## CH3CCHC adsorbed on Rh(100)
rev-vdW-DF2 results
shortest C–Rh bond length between adsorbate and surface: 1.92 Å
maximum C-C bond length within the adsorbate: 1.50 Å
longest C–H bond in the adsorbed species: 1.11 Å

## CH2 adsorbed on Si-terminated MnP-type RhSi(011) (axes b < a < c) precovered with 8.8 CH3 per nm², surface cell area 1.58 nm²
rev-vdW-DF2 results
remark: the layer has a lower arrangement that the search missed; the search may have missed a lower arrangement of the layer
shortest C–Rh bond length between adsorbate and surface: 2.08 Å
longest C–H bond in the adsorbed species: 1.10 Å

## CH3CC adsorbate on the RhAl(110) slab with mixed Al–Rh termination and a pre-existing adlayer of 4.9 AlCl units per nm², surface cell area 1.01 nm²
rev-vdW-DF2 results
shortest C–Rh bond length between adsorbate and surface: 2.06 Å
shortest C–Al bond length between adsorbate and surface: 2.14 Å
maximum C-C bond length within the adsorbate: 1.46 Å
carbon–hydrogen bond length in the adsorbate: 1.10 Å